First-principles data

CaAlGeH (P3m1) | HSE06 | calculated band gap 1.02 eV
Zr3S5Te (P3m1), under 3 GPa | rVV10 | calculated band gap 0.00 eV